Computed values

ZnTe (F-43m) with P replacing 1.56% of the Te atoms (2.8×10²⁰ cm⁻³) (neutral dopant repeated periodically, cell clamped at the dopant-free r2SCAN+rVV10 lattice, SO coupling ignored) was studied in TASK on r2SCAN geometries (remark: not checked against measurements), where its doped-to-undoped band velocity ratio at the Fermi surface, corrected for supercell band folding equals 0.98, its spectral weight retained by the unfolded band at EF equals 96 %, its fraction of the band's weight on phosphorus at the Fermi surface equals 2.2 % and its Fermi-surface band character from the original atom on the dopant site, before substitution equals 1.3 %.
Within TASK on r2SCAN geometries, crystalline InAlP2 (P-4m2) with 6.8×10²⁰ cm⁻³ of Ge impurities at 6.25% In-site occupancy (ordered alloy, periodic dopants in charge state q = 0, undoped lattice parameters from r2SCAN, w/o SOC) (remark: not checked against measurements) is found to have a doped-to-undoped conduction band velocity ratio at the filling level for one electron per dopant, corrected for supercell band folding of 0.97, a spectral weight retained by the unfolded CB at the energy that one electron per dopant would fill it to of 95 %, a Ge character of the conduction band at the Fermi level corresponding to one electron per dopant of 4.5 % and a CB weight on replaced host atom (undoped, at EF for n = N_dopant) of 2.7 %.
InAlP2:Be (P-4m2, 12.5% of Al sites, [Be] = 1.4×10²¹ cm⁻³) (ordered alloy, periodic dopants in charge state q = 0, undoped lattice parameters from r2SCAN, w/o SOC) was studied in r2SCAN meta-GGA (remark: not checked against measurements), where its doped-to-undoped band velocity ratio at the Fermi surface, corrected for supercell band folding equals 1.01, its spectral weight retained by the unfolded band at EF equals 94 %, its fraction of the band's weight on beryllium at the Fermi surface equals 1.2 % and its Fermi-surface band character from the original atom on the dopant site, before substitution equals 0.7 %.
Within r2SCAN meta-GGA, AlP (F-43m) with Mg replacing 3.12% of the Al atoms (7.6×10²⁰ cm⁻³) (periodic neutral impurities, r2SCAN lattice of the undoped host, spin-orbit coupling neglected) (remark: not checked against measurements) is found to have a doped-to-undoped band velocity ratio at the Fermi surface, corrected for supercell band folding of 0.93, a spectral weight retained by the unfolded band at EF of 79 %, a fraction of the band's weight on magnesium at the Fermi surface of 1.3 % and a Fermi-surface band character from the original atom on the dopant site, before substitution of 0.5 %.
cubic BN (F-43m) doped with Se on 6.25% of the N sites (5.3×10²¹ cm⁻³) (periodic neutral impurities, r2SCAN lattice of the undoped host, spin-orbit coupling neglected) was studied in HSE06 on r2SCAN geometries (remark: not checked against measurements), where its doped-to-undoped band velocity ratio at the Fermi surface, corrected for supercell band folding equals 1.04, its spectral weight retained by the unfolded band at EF equals 84 %, its fraction of the band's weight on selenium at the Fermi surface equals 11 % and its Fermi-surface band character from the original atom on the dopant site, before substitution equals 2.2 %.
GaN (P63mc) with Zr on 1.39% of the Ga sites (6.1×10²⁰ cm⁻³) (periodic array of neutral dopants, at the undoped r2SCAN lattice, no spin-orbit coupling) was studied in TASK on r2SCAN geometries (remark: not checked against measurements), where its doped-to-undoped band velocity ratio at the Fermi surface, corrected for supercell band folding equals 0.98, its spectral weight retained by the unfolded band at EF equals 97 %, its fraction of the band's weight on zirconium at the Fermi surface equals 1.1 % and its Fermi-surface band character from the original atom on the dopant site, before substitution equals 0.5 %.
Within LAK on r2SCAN geometries, MgZnO2 (Pmc2₁) containing 6.6×10²⁰ cm⁻³ Mo dopants on Mg sites (Mo occupancy of 3.12% of the Mg sites) (ordered alloy, periodic array of neutral dopants, at the undoped r2SCAN lattice, site symmetry 1, no spin-orbit coupling) (remark: not checked against measurements; another form is close in energy, and other methods may prefer it) is found to have a doped-to-undoped band velocity ratio at the Fermi surface, corrected for supercell band folding of 0.96, a spectral weight retained by the unfolded band at EF of 95 %, a fraction of the band's weight on molybdenum at the Fermi surface of 4.1 % and a Fermi-surface band character from the original atom on the dopant site, before substitution of 0.3 %.
AlN (P63mc) at a doping level of 1.3×10²¹ cm⁻³ (2.78% substitution of N by Se) (dopants neutral and periodically arranged, cell fixed at undoped r2SCAN, Wyckoff site symmetry m, no SOC) was studied in HSE06 on r2SCAN geometries (remark: not checked against measurements), where its doped-to-undoped conduction band velocity ratio at the filling level for one electron per dopant, corrected for supercell band folding equals 0.93, its spectral weight retained by the unfolded CB at the energy that one electron per dopant would fill it to equals 77 %, its Se character of the conduction band at the Fermi level corresponding to one electron per dopant equals 1.7 % and its CB weight on replaced host atom (undoped, at EF for n = N_dopant) equals 0.9 %.
Bi-substituted 4H-SiC (P63mc, dopant concentration 3.8×10²⁰ cm⁻³, 0.781% of Si positions) (neutral impurity under periodic boundary conditions, cubic-like (k) site surrounded by 4 C, site-symmetry group 3m, cell held at the undoped r2SCAN lattice, without spin-orbit coupling) was studied in TASK on r2SCAN geometries (remark: not checked against measurements; another form is close in energy, and other methods may prefer it), where its doped-to-undoped conduction band velocity ratio at the filling level for one electron per dopant, corrected for supercell band folding equals 0.97, its spectral weight retained by the unfolded CB at the energy that one electron per dopant would fill it to equals 77 %, its Bi character of the conduction band at the Fermi level corresponding to one electron per dopant equals 2.5 % and its CB weight on replaced host atom (undoped, at EF for n = N_dopant) equals 0.4 %.
2H-MoSe2:F (P63/mmc, [F] = 3.2×10²⁰ cm⁻³, 1% of Se sites) (bulk, supercell with neutral dopants, fixed undoped r2SCAN+rVV10 lattice, Wyckoff site symmetry m, spin-orbit coupling omitted) was studied in LAK on r2SCAN+rVV10 geometries (remark: not checked against measurements; another form is close in energy, and other methods may prefer it), where its doped-to-undoped conduction band velocity ratio at the filling level for one electron per dopant, corrected for supercell band folding equals 0.95, its spectral weight retained by the unfolded CB at the energy that one electron per dopant would fill it to equals 95 %, its F character of the conduction band at the Fermi level corresponding to one electron per dopant equals 0.3 % and its CB weight on replaced host atom (undoped, at EF for n = N_dopant) equals 0.2 %.
ZnTe (F-43m) at 6.25% Cu occupancy of the Zn site (1.1×10²¹ Cu atoms per cm³) (neutral dopant repeated periodically, cell clamped at the dopant-free r2SCAN+rVV10 lattice, SO coupling ignored) was studied in HSE06 on r2SCAN geometries (remark: not checked against measurements), where its doped-to-undoped band velocity ratio at the Fermi surface, corrected for supercell band folding equals 1, its spectral weight retained by the unfolded band at EF equals 76 %, its fraction of the band's weight on copper at the Fermi surface equals 11 % and its Fermi-surface band character from the original atom on the dopant site, before substitution equals 0.9 %.
Within HSE06 on r2SCAN geometries, oxygen-doped 4H-SiC (P6_3mc) containing 3.0×10²¹ cm⁻³ of substitutional O_Si (6.25% of that sublattice) (charge-neutral periodic doping, quasicubic site bonded to 4 carbon atoms, cell fixed to the undoped r2SCAN lattice, dopant site symmetry m, no spin-orbit interaction) (remark: not checked against measurements; the structure may be peculiar to so small a cell; another form is close in energy, and other methods may prefer it) is found to have a doped-to-undoped conduction band velocity ratio at the filling level for one electron per dopant, corrected for supercell band folding of 0.65, a spectral weight retained by the unfolded CB at the energy that one electron per dopant would fill it to of 71 %, an O character of the conduction band at the Fermi level corresponding to one electron per dopant of 4.0 % and a CB weight on replaced host atom (undoped, at EF for n = N_dopant) of 4.6 %.
Within HSE06 on r2SCAN geometries, heavily Ge-doped diamond (Fd-3m, doping concentration 1.4 × 10²¹ cm⁻³, 0.781% of C lattice sites) (periodic neutral impurities, r2SCAN lattice of the undoped host, spin-orbit coupling neglected) (remark: not checked against measurements) is found to have a doped-to-undoped conduction band velocity ratio at the filling level for one electron per dopant, corrected for supercell band folding of 1, a spectral weight retained by the unfolded CB at the energy that one electron per dopant would fill it to of 90 %, a Ge character of the conduction band at the Fermi level corresponding to one electron per dopant of 1.6 % and a CB weight on replaced host atom (undoped, at EF for n = N_dopant) of 0.8 %.
Zn2SnO4 (P4122) with W on 12.5% of the Sn sites (1.5×10²¹ cm⁻³) (periodic array of neutral dopants, at the undoped r2SCAN lattice, no spin-orbit coupling) was studied in TASK on r2SCAN geometries (remark: not checked against measurements), where its doped-to-undoped conduction band velocity ratio at the filling level for one electron per dopant, corrected for supercell band folding equals 0.98, its spectral weight retained by the unfolded CB at the energy that one electron per dopant would fill it to equals 91 %, its W character of the conduction band at the Fermi level corresponding to one electron per dopant equals 3.6 % and its CB weight on replaced host atom (undoped, at EF for n = N_dopant) equals 3.1 %.
Within r2SCAN meta-GGA, GaSb (F-43m) with Si on 3.12% of the Ga sites (5.5×10²⁰ cm⁻³) (periodic array of neutral dopants, at the undoped r2SCAN+rVV10 lattice, no spin-orbit coupling) (remark: not checked against measurements) is found to have a doped-to-undoped band velocity ratio at the Fermi surface, corrected for supercell band folding of 0.98, a spectral weight retained by the unfolded band at EF of 84 %, a fraction of the band's weight on silicon at the Fermi surface of 5.2 % and a Fermi-surface band character from the original atom on the dopant site, before substitution of 1.5 %.
GaAlAs2 (P-4m2) with Be on 12.5% of the Al sites (1.4×10²¹ cm⁻³) (ordered alloy, periodic array of neutral dopants, at the undoped r2SCAN lattice, no spin-orbit coupling) was studied in TASK on r2SCAN geometries (remark: not checked against measurements), where its doped-to-undoped band velocity ratio at the Fermi surface, corrected for supercell band folding equals 1.01, its spectral weight retained by the unfolded band at EF equals 95 %, its fraction of the band's weight on beryllium at the Fermi surface equals 1.7 % and its Fermi-surface band character from the original atom on the dopant site, before substitution equals 1.0 %.
InGaZnO4 (R3m) containing 1.4×10²¹ cm⁻³ of P_Zn defects (11.1% of Zn sites) (layered Ga/Zn ordering, periodically repeated neutral impurities of Cs symmetry, r2SCAN lattice of the pure host crystal, spin-orbit coupling not included) was studied in HSE06 on r2SCAN geometries (remark: not checked against measurements; the host is distorted throughout the cell; another form is close in energy, and other methods may prefer it), where its doped-to-undoped band velocity ratio at the Fermi surface, corrected for supercell band folding equals 0.94, its spectral weight retained by the unfolded band at EF equals 88 %, its fraction of the band's weight on phosphorus at the Fermi surface equals 1.5 % and its Fermi-surface band character from the original atom on the dopant site, before substitution equals 0.9 %.
InAs (F-43m) with Zr on 3.12% of the In sites (5.6×10²⁰ cm⁻³) (periodic array of neutral dopants, at the undoped r2SCAN+rVV10 lattice, site symmetry 222, no spin-orbit coupling) was studied in TASK on r2SCAN geometries (remark: not checked against measurements; another form is close in energy, and other methods may prefer it; the band is ill-defined at some k-points; dopant states pin the Fermi level, so the carrier count is an estimate), where its doped-to-undoped conduction band velocity ratio at the filling level for one electron per dopant, corrected for supercell band folding equals 0.88.
ZnO (P63mc) with Br on 1.39% of the O sites (5.9×10²⁰ cm⁻³) (periodic array of neutral dopants, at the undoped r2SCAN lattice, no spin-orbit coupling) was studied in r2SCAN meta-GGA (remark: not checked against measurements), where its doped-to-undoped band velocity ratio at the Fermi surface, corrected for supercell band folding equals 1, its spectral weight retained by the unfolded band at EF equals 98 %, its fraction of the band's weight on bromine at the Fermi surface equals 0.6 % and its Fermi-surface band character from the original atom on the dopant site, before substitution equals 0.8 %.
2H-MoSe2:Sb (P63/mmc, [Sb] = 3.2×10²⁰ cm⁻³, 1% of Se sites) (bulk layered material, ordered neutral dopants, lattice constants fixed at pristine r2SCAN+rVV10 values, SOC neglected) was studied in r2SCAN on r2SCAN+rVV10 geometries (remark: not checked against measurements), where its doped-to-undoped band velocity ratio at the Fermi surface, corrected for supercell band folding equals 0.91, its spectral weight retained by the unfolded band at EF equals 85 %, its fraction of the band's weight on antimony at the Fermi surface equals 4.2 % and its Fermi-surface band character from the original atom on the dopant site, before substitution equals 0.3 %.
Within LAK on r2SCAN geometries, GaN (P63mc) at a doping level of 1.2×10²¹ cm⁻³ (2.78% substitution of N by As) (periodic neutral impurities, r2SCAN lattice of the undoped host, spin-orbit coupling neglected) (remark: not checked against measurements) is found to have a doped-to-undoped conduction band velocity ratio at the filling level for one electron per dopant, corrected for supercell band folding of 0.99, a spectral weight retained by the unfolded CB at the energy that one electron per dopant would fill it to of 94 %, an As character of the conduction band at the Fermi level corresponding to one electron per dopant of 0.7 % and a CB weight on replaced host atom (undoped, at EF for n = N_dopant) of 1.7 %.
AlP (F-43m) with Be replacing 3.12% of the Al atoms (7.6×10²⁰ cm⁻³) (periodic neutral impurities, r2SCAN lattice of the undoped host, spin-orbit coupling neglected) was studied in r2SCAN meta-GGA (remark: not checked against measurements), where its doped-to-undoped band velocity ratio at the Fermi surface, corrected for supercell band folding equals 0.99, its spectral weight retained by the unfolded band at EF equals 96 %, its fraction of the band's weight on beryllium at the Fermi surface equals 1.3 % and its Fermi-surface band character from the original atom on the dopant site, before substitution equals 0.5 %.
BAs (F-43m) with Ge on 6.25% of the B sites (2.3×10²¹ cm⁻³) (periodic array of neutral dopants, at the undoped r2SCAN lattice, no spin-orbit coupling) was studied in HSE06 on r2SCAN geometries (remark: not checked against measurements), where its doped-to-undoped band velocity ratio at the Fermi surface, corrected for supercell band folding equals 1.02, its spectral weight retained by the unfolded band at EF equals 88 %, its fraction of the band's weight on germanium at the Fermi surface equals 9.9 % and its Fermi-surface band character from the original atom on the dopant site, before substitution equals 2.8 %.
Within r2SCAN meta-GGA, indium-doped α-Ga2O3, R-3c, with In substituting for 1.56% of the Ga atoms (6.5×10²⁰ /cm³) (periodic neutral impurities, r2SCAN lattice of the undoped host, spin-orbit coupling neglected) (remark: not checked against measurements) is found to have a doped-to-undoped conduction band velocity ratio at the filling level for one electron per dopant, corrected for supercell band folding of 1, a spectral weight retained by the unfolded CB at the energy that one electron per dopant would fill it to of 100 %, an In character of the conduction band at the Fermi level corresponding to one electron per dopant of 1.5 % and a CB weight on replaced host atom (undoped, at EF for n = N_dopant) of 0.8 %.
Within HSE06 on r2SCAN geometries, hexagonal InN (P63mc) in which O substitutes for 2.78% of the N (dopant concentration 8.9×10²⁰ cm⁻³) (periodic neutral impurities, r2SCAN lattice of the undoped host, spin-orbit coupling neglected) (remark: not checked against measurements) is found to have a doped-to-undoped band velocity ratio at the Fermi surface, corrected for supercell band folding of 1, a spectral weight retained by the unfolded band at EF of 97 %, a fraction of the band's weight on oxygen at the Fermi surface of 1.7 % and a Fermi-surface band character from the original atom on the dopant site, before substitution of 1.7 %.
GaAs (F-43m) with Tl replacing 3.12% of the Ga atoms (6.9×10²⁰ cm⁻³) (periodic neutral impurities, r2SCAN lattice of the undoped host, spin-orbit coupling neglected) was studied in r2SCAN meta-GGA (remark: not checked against measurements), where its doped-to-undoped conduction band velocity ratio at the filling level for one electron per dopant, corrected for supercell band folding equals 1, its spectral weight retained by the unfolded CB at the energy that one electron per dopant would fill it to equals 98 %, its Tl character of the conduction band at the Fermi level corresponding to one electron per dopant equals 3.2 % and its CB weight on replaced host atom (undoped, at EF for n = N_dopant) equals 1.9 %.
wz-CdSe (P6_3mc) with 2.78% In substitution on the Cd sublattice, 4.9×10²⁰ cm⁻³ (neutral dopant repeated periodically, cell clamped at the dopant-free r2SCAN+rVV10 lattice, SO coupling ignored) was studied in r2SCAN meta-GGA (remark: not checked against measurements), where its doped-to-undoped band velocity ratio at the Fermi surface, corrected for supercell band folding equals 0.94, its spectral weight retained by the unfolded band at EF equals 79 %, its fraction of the band's weight on indium at the Fermi surface equals 14 % and its Fermi-surface band character from the original atom on the dopant site, before substitution equals 1.3 %.
InGaZnO4 (R3m) with Sc on 6.25% of the Zn sites (7.7×10²⁰ cm⁻³) (crystal with Ga and Zn in separate layers, periodic array of neutral dopants, at the undoped r2SCAN lattice, no spin-orbit coupling) was studied in r2SCAN meta-GGA (remark: not checked against measurements), where its doped-to-undoped band velocity ratio at the Fermi surface, corrected for supercell band folding equals 0.99, its spectral weight retained by the unfolded band at EF equals 99 %, its fraction of the band's weight on scandium at the Fermi surface equals 0.4 % and its Fermi-surface band character from the original atom on the dopant site, before substitution equals 0.5 %.
Within TASK on r2SCAN geometries, monoclinic β-Ga2O3 (C2/m) with 1.67% of the Ga atoms replaced by Pb (6.3×10²⁰ cm⁻³) (periodic supercell, dopant charge state q = 0, site next to 6 O, undoped r2SCAN cell parameters, site point group m, SOC not included) (remark: not checked against measurements; another form is close in energy, and other methods may prefer it) is found to have a doped-to-undoped conduction band velocity ratio at the filling level for one electron per dopant, corrected for supercell band folding of 0.96, a spectral weight retained by the unfolded CB at the energy that one electron per dopant would fill it to of 89 %, a Pb character of the conduction band at the Fermi level corresponding to one electron per dopant of 1.7 % and a CB weight on replaced host atom (undoped, at EF for n = N_dopant) of 0.9 %.
P-4m2 InAlP2 doped with 6.8×10^20 cm^-3 Te on P sites (3.12% substitution) (ordered alloy, periodic dopants in charge state q = 0, undoped lattice parameters from r2SCAN, w/o SOC) was studied in r2SCAN meta-GGA (remark: not checked against measurements), where its doped-to-undoped band velocity ratio at the Fermi surface, corrected for supercell band folding equals 1, its spectral weight retained by the unfolded band at EF equals 91 %, its fraction of the band's weight on tellurium at the Fermi surface equals 2.2 % and its Fermi-surface band character from the original atom on the dopant site, before substitution equals 1.2 %.
heavily Si-doped diamond (Fd-3m, doping concentration 5.5 × 10²¹ cm⁻³, 3.12% of C lattice sites) (periodic neutral impurities, r2SCAN lattice of the undoped host, spin-orbit coupling neglected) was studied in HSE06 on r2SCAN geometries (remark: not checked against measurements), where its doped-to-undoped conduction band velocity ratio at the filling level for one electron per dopant, corrected for supercell band folding equals 0.98, its spectral weight retained by the unfolded CB at the energy that one electron per dopant would fill it to equals 89 %, its Si character of the conduction band at the Fermi level corresponding to one electron per dopant equals 9.7 % and its CB weight on replaced host atom (undoped, at EF for n = N_dopant) equals 3.1 %.
Within r2SCAN meta-GGA, crystalline GaAlAs2 (P-4m2) with 3.4×10²⁰ cm⁻³ of Be impurities at 3.12% Ga-site occupancy (ordered alloy, periodic dopants in charge state q = 0, undoped lattice parameters from r2SCAN, w/o SOC) (remark: not checked against measurements) is found to have a doped-to-undoped band velocity ratio at the Fermi surface, corrected for supercell band folding of 0.99, a spectral weight retained by the unfolded band at EF of 98 %, a fraction of the band's weight on beryllium at the Fermi surface of 0.5 % and a Fermi-surface band character from the original atom on the dopant site, before substitution of 0.4 %.